First-principles data

| Compound | Symmetry | System | Functional | Remark | Result |
|---|---|---|---|---|---|
| ordered Hf₀.₅Ti₂.₅Fe₂Cu | I4/mmm, tetragonal | - | r2SCAN meta-GGA | - | density 7.782 g/cm³; mean distance to the nearest neighbour 2.575 Å; lattice constant a 4.217 Å; lattice constant c 18.44 Å; mean distance from the Hf site to its 14 nearest neighbours 2.782 Å |
| Hf₃Ta₃Si₄ (hafnium tantalum silicide) | Amm2, orthorhombic | - | GGA-PBEsol | - | volume 16.5 Å³ per atom |
| MnAl5 | P-62m | - | SevenNet-0 (machine-learned potential) | - | bulk modulus 79 GPa |
| hexagonal NiS | - | (0001)-plane biaxial strain: -2.25% | GGA-PBEsol | doubtful | mean Fermi velocity 3.587 10⁵ m/s |
| intermetallic Co₄CuAl₃ | R3̄m, rhombohedral | - | TASK | - | density of states within about 0.2 eV of the Fermi level 0.560 states/eV per atom |
| intermetallic Mg₄RhCd₂Ag | R3̄m, rhombohedral | - | SevenNet-0 (machine-learned potential) | - | lowest optical phonon at the zone centre (negative if imaginary) 39.44 cm⁻¹ |
| Si₆CSn₄Ge | P1, triclinic | - | GGA-PBEsol | - | volume 22.2 Å³ per atom |
| Zr₃S₂Se₂Te₂ | P3m1, trigonal | - | rev-vdW-DF2 | - | volume 25.8 Å³ per atom |